(001)-oriented Sr2CuO3 surface (Immm), 19.0 Å thick film / RPBE+U (remark: doubtful) / density of electronic states g(E) within roughly 0.2 eV on either side of the Fermi level: 0.122 states/eV per atom